First-principles data

[GW (G0W0 from r2SCAN)] 2H-silver indium oxide: calculated SOC-corrected band gap = 2.00 eV; vs measured: AgInO2 (R-3m): band gap 2.0 eV